Calculated properties

| Crystal | Case | Theory | Remark | Result |
|---|---|---|---|---|
| amorphous CaMgSi<sub>2</sub>O<sub>6</sub> network | reaction Mg-O + H2O → Mg-OH + H-O of one molecule with one Mg-O bond, at one 1.97 Å bond picked as typical, with the attacked Mg bonded to 6 O, and the leaving O to 1 Si, 1 Mg and 1 Ca at angles of 101° and 129° to the bond, at the transition state | r2SCAN+rVV10 | a learned potential made the glass; other bonds change too; the attacked bond doesn't fully break | imaginary wavenumber with the rest of the glass held still 309 cm-1; distance from the attacked Mg to the leaving O 2.19 Å; distance from the attacked Mg to the molecule's O 1.97 Å; distance from the molecule's O to the transferred H 1.90 Å; distance from the leaving O to the transferred H 0.98 Å |
| SiOCN (amorphous, 11 at% H, model formula Si<sub>40</sub>O<sub>40</sub>N<sub>18</sub>C<sub>10</sub>H<sub>14</sub>) | reaction Si-O + HF → Si-F + H-O of one molecule with one Si-O bond, at one 1.64 Å bond picked for a low product, with the attacked Si bonded to 3 O and 1 C, and the leaving O to 2 Si at an angle of 144° to the bond, at the transition state | r2SCAN+rVV10 | the glass is a bond-switching model | imaginary wavenumber with the rest of the glass held still 365 cm-1; distance from the attacked Si to the leaving O 1.84 Å; distance from the attacked Si to the molecule's F 2.04 Å; distance from the molecule's F to the transferred H 1.19 Å; distance from the leaving O to the transferred H 1.16 Å |
| amorphous Si<sub>2</sub>N<sub>2</sub>O network | reaction Si-O + HBr → Si-Br + H-O of one molecule with one Si-O bond, at one 1.6 Å bond picked as typical, with the attacked Si bonded to 3 O and 1 N, and the leaving O to 2 Si at an angle of 145° to the bond, at the transition state | r2SCAN+rVV10 | a learned potential made the glass; other bonds change too; the attacked bond doesn't fully break | imaginary wavenumber with the rest of the glass held still 538 cm-1; distance from the attacked Si to the leaving O 1.74 Å; distance from the attacked Si to the molecule's Br 3.29 Å; distance from the molecule's Br to the transferred H 2.85 Å; distance from the leaving O to the transferred H 0.97 Å |
| organosilicate glass (SiCOH) with two methyl groups to three Si (modelled as Si27C18O45H54) | reaction Si-O + H2 → Si-H + H-O of one molecule with one Si-O bond, at one 1.61 Å bond picked as typical, with the attacked Si bonded to 4 O, and the leaving O to 2 Si at an angle of 145° to the bond, at the transition state | r2SCAN+rVV10 | the glass is a bond-switching model | imaginary wavenumber with the rest of the glass held still 721 cm-1; distance from the attacked Si to the leaving O 1.85 Å; distance from the attacked Si to the molecule's attacking H 1.67 Å; distance from the molecule's attacking H to the transferred H 1.21 Å; distance from the leaving O to the transferred H 1.08 Å |
| hydrogenated amorphous silicon-carbon alloy (a-SiC:H) with 42 at.% H (model composition Si<sub>40</sub>C<sub>44</sub>H<sub>60</sub>) | reaction Si-C + HF → Si-F + H-C of one molecule with one Si-C bond, at one 1.91 Å bond picked for a low product, with the attacked Si bonded to 1 H and 3 C, and the leaving C to 1 H and 3 Si at angles of 101°, 103° and 131° to the bond, at the transition state | r2SCAN+rVV10 | the glass is a bond-switching model | imaginary wavenumber with the rest of the glass held still 809 cm-1; distance from the attacked Si to the leaving C 2.34 Å; distance from the attacked Si to the molecule's F 2.09 Å; distance from the molecule's F to the transferred H 1.15 Å; distance from the leaving C to the transferred H 1.41 Å |
| SiBCN (amorphous, 8 at% H, model formula Si<sub>28</sub>B<sub>24</sub>N<sub>54</sub>C<sub>8</sub>H<sub>10</sub>) | reaction Si-C + NH3 → Si-NH2 + H-C of one molecule with one Si-C bond, at one 1.77 Å bond picked for a low transition state and for a low product, with the attacked Si bonded to 2 N and 1 C, and the leaving C to 1 B and 2 Si at angles of 110° and 117° to the bond, at the transition state | r2SCAN+rVV10 | the glass is a bond-switching model; the attacked bond doesn't fully break | imaginary wavenumber with the rest of the glass held still 1493 cm-1; distance from the attacked Si to the leaving C 1.90 Å; distance from the attacked Si to the molecule's N 1.77 Å; distance from the molecule's N to the transferred H 1.40 Å; distance from the leaving C to the transferred H 1.43 Å |
| amorphous Al<sub>2</sub>SiO<sub>5</sub> network | reaction Si-O + NH3 → Si-NH2 + H-O of one molecule with one Si-O bond, at one 1.57 Å bond picked as typical, with the attacked Si bonded to 4 O, and the leaving O to 1 Si and 1 Al at an angle of 162° to the bond, at the transition state | r2SCAN+rVV10 | a learned potential made the glass; other bonds change too; the attacked bond doesn't fully break | imaginary wavenumber with the rest of the glass held still 241 cm-1; distance from the attacked Si to the leaving O 1.77 Å; distance from the attacked Si to the molecule's N 1.84 Å; distance from the molecule's N to the transferred H 1.53 Å; distance from the leaving O to the transferred H 1.06 Å |
| hydrogenated amorphous silicon, with 10% H (modelled as H12Si108) | reaction Si-Si + H2O → Si-OH + H-Si of one molecule with one Si-Si bond, at one 2.34 Å bond picked as typical, with the attacked Si bonded to 4 Si, and the leaving Si to 4 Si at angles of 106°, 106° and 109° to the bond, at the transition state | r2SCAN+rVV10 | a learned potential made the glass; other bonds change too; the highest of 2 saddles; a higher saddle may lie on the way | imaginary wavenumber with the rest of the glass held still 1044 cm-1; distance from the attacked Si to the leaving Si 2.37 Å; distance from the attacked Si to the molecule's O 2.72 Å; distance from the molecule's O to the transferred H 1.50 Å; distance from the leaving Si to the transferred H 1.85 Å |
| hydrogenated a-SiCN containing 39 atom % H (Si<sub>36</sub>N<sub>22</sub>C<sub>28</sub>H<sub>54</sub> supercell) | reaction Si-C + H2 → Si-H + H-C of one molecule with one Si-C bond, at one 1.92 Å bond picked as typical, with the attacked Si bonded to 2 N and 2 C, and the leaving C to 4 Si at angles of 98°, 106° and 108° to the bond, at the transition state | r2SCAN+rVV10 | the glass is a bond-switching model; other bonds change too | imaginary wavenumber with the rest of the glass held still 1081 cm-1; distance from the attacked Si to the leaving C 2.51 Å; distance from the attacked Si to the molecule's attacking H 1.65 Å; distance from the molecule's attacking H to the transferred H 1.01 Å; distance from the leaving C to the transferred H 1.37 Å |
| amorphous silicon oxyfluoride (SiOF) whose F atomic fraction is 7% (represented by Si<sub>36</sub>F<sub>8</sub>O<sub>68</sub>) | reaction Si-F + HBr → Si-Br + HF of one molecule with one Si-F bond, at one 1.58 Å bond picked as typical, with the attacked Si bonded to F at 1.58, O at 1.60, O at 1.62 and O at 1.62 Å, and the leaving F to 1 Si, at the transition state | r2SCAN+rVV10 | the glass is a bond-switching model | imaginary wavenumber with the rest of the glass held still 302 cm-1; distance from the attacked Si to the leaving F 1.83 Å; distance from the attacked Si to the molecule's Br 2.60 Å; distance from the molecule's Br to the transferred H 1.71 Å; distance from the leaving F to the transferred H 1.13 Å |
| amorphous Si<sub>4</sub>O<sub>5</sub>N<sub>2</sub> network | reaction Si-O + H2O → Si-OH + H-O of one molecule with one Si-O bond, at one 1.64 Å bond picked for a low transition state, with the attacked Si bonded to 3 O and 1 N, and the leaving O to 2 Si at an angle of 94° to the bond, at the transition state | r2SCAN+rVV10 | a learned potential made the glass | imaginary wavenumber with the rest of the glass held still 993 cm-1; distance from the attacked Si to the leaving O 1.84 Å; distance from the attacked Si to the molecule's O 1.85 Å; distance from the molecule's O to the transferred H 1.19 Å; distance from the leaving O to the transferred H 1.24 Å |
| amorphous Na2Si2O5 | reaction Si-O + H2O → Si-OH + H-O of one molecule with one Si-O bond, at one 1.56 Å bond picked as typical, with the attacked Si bonded to 4 O, and the leaving O to 1 Si and 3 Na at angles of 112°, 113° and 144° to the bond, at the transition state | r2SCAN+rVV10 | a learned potential made the glass; other bonds change too; the attacked bond doesn't fully break | imaginary wavenumber with the rest of the glass held still 447 cm-1; distance from the attacked Si to the leaving O 1.65 Å; distance from the attacked Si to the molecule's O 2.26 Å; distance from the molecule's O to the transferred H 1.30 Å; distance from the leaving O to the transferred H 1.10 Å |